{"compound": "Zn16TeSe15", "space_group": "Cm", "method": "r²SCANh", "calculated band-gap energy [eV]": 2.45}
{"compound": "monoclinic C4O2S4", "space_group": "P2_1/c, no. 14", "system": "point defect Cd_i", "method": "the study of a defect in DD-RSH-CAM (with r²SCAN+rVV10's lattice and size correction)", "donor level below the CBM (DD-RSH-CAM) [eV]": 2.88, "depth of the deepest CTL from the closest band edge (DD-RSH-CAM functional) [eV]": 1.92}
{"compound": "rhombohedral Ba-Au compound Ba2Au17", "space_group": "R-3m, no. 166", "system": "no spin", "method": "r²SCAN+rVV10", "shear modulus [GPa]": 23.8, "Young's modulus E [GPa]": 67.2}
{"compound": "monoclinic barium strontium tungsten oxide Ba2SrWO6", "space_group": "C2/m, no. 12", "method": "G0W0 with the Bethe-Salpeter equation (from r²SCAN)", "lowest direct exciton energy (G0W0+BSE) [eV]": 3.94, "calculated excitonic binding energy entering the optical bandgap [eV]": 1.00}
{"compound": "tetragonal sodium magnesium arsenide NaMgAs", "space_group": "P4/nmm, no. 129", "method": "DFT (r2SCAN)", "calculated band-gap energy [eV]": 1.73}
{"compound": "cubic Rh-Au-Be compound RhAuBe2", "space_group": "Fm-3m, no. 225", "system": "(110) slab", "method": "DFT (r2SCAN)", "DFT-r2SCAN adsorption energy of atomic hydrogen [eV]": -0.48, "energy of adsorption of CO (r²SCAN meta-GGA) [eV]": -1.85, "r²SCAN adsorption energy difference ΔE_H − ΔE_CO [eV]": 1.37}
{"compound": "orthorhombic zirconium tantalum carbide ZrTa2C", "space_group": "Cmmm, no. 65", "system": "(100) slab", "method": "DFT (r2SCAN)", "DFT-r2SCAN adsorption energy of atomic fluorine [eV]": -2.748}
{"compound": "monoclinic calcium zinc vanadium oxide Ca7ZnV8O16", "space_group": "C2/m, no. 12", "method": "hybrid DFT (HSE06)", "largest atom-resolved magnetic moment [μ_B]": 2.21, "μ_0M_s [T]": 0.00, "E(lowest non-FM order) − E(FM) [meV per magnetic atom]": -140}
{"compound": "orthorhombic hafnium copper germanide HfCuGe", "space_group": "Pnma, no. 62", "system": "(112) slab", "method": "DFT (r2SCAN)", "surface energy [J m-2]": 1.71}
{"compound": "rhombohedral In2C3N6", "space_group": "R-3c, no. 167", "method": "hybrid DFT (HSE06)", "calculated band-gap energy [eV]": 3.37}
{"compound": "monoclinic Ag3In2P3O12", "space_group": "C2/c, no. 15", "method": "r²SCAN+rVV10", "magnetic moment per atom [μB per atom]": 0.00}
{"compound": "monoclinic SbSe2", "space_group": "C2/m, no. 12", "method": "rev-vdW-DF2", "E_f [eV per atom]": -0.21}
{"compound": "tetragonal In2CdGeN4", "space_group": "I-42m, no. 121", "method": "r²SCAN+rVV10", "magnetic moment per atom [μB per atom]": 0.00}
{"compound": "rhombohedral yttrium bismuth oxide YBi3O6", "space_group": "R-3, no. 148", "method": "r²SCAN+rVV10", "bulk modulus B [GPa]": 63}
{"compound": "rhombohedral Ca3Al2O6 (tricalcium aluminate)", "space_group": "R-3, no. 148", "system": "(0001) slab", "method": "DFT (r2SCAN)", "surface energy [J m-2]": 1.28}
{"compound": "SrPbO2", "space_group": "P21/m", "method": "r²SCAN+rVV10", "bulk modulus B [GPa]": 32}